Calculated properties

Compound	Symmetry	Theory	Average volume per atom [Å^3/atom]
Sc4Cr5Re2O28	P1	r2SCAN+rVV10	16
ZrTiTe2	P-6m2	r2SCAN+rVV10	23
double perovskite LiSr2ReO6	I4/m	DFT (r2SCAN)	12
CsIr2Si2	I4/mmm	DFT (r2SCAN)	24